Simulation summary

Formula	Symmetry	Case	Method	Average DOS within approximately ±0.4 eV of the Fermi level [states/eV per atom]
MoTaSe4	P-6m2	Cl on the Se site (next to 3 Mo), 1/16 substitution	PBE+D3(BJ)	0.444
HfZrH4	Imma	-	r2SCAN+D3(BJ)	0.199